ωB97X-D3(BJ) run on gaseous WH3, name: tungsten trihydride finished: net Hirshfeld charge on the W atom = 0.37 e, Hirshfeld charge on each H atom = -0.12 e, Hirshfeld spin population ρ_spin(W) = 2.92, Hirshfeld atomic spin population of each H = 0.03
ωB97X-D3(BJ) run on gaseous WO2I2⁺, doublet, cation of: diiododioxotungsten finished: net Hirshfeld charge on the W atom = 0.76 e, Hirshfeld charge on each O atom = -0.23 e, Hirshfeld charge on each I atom = 0.35 e, Hirshfeld spin population ρ_spin(W) = -0.06, Hirshfeld atomic spin population of each O = 0.00, Hirshfeld atomic spin population of each I = 0.53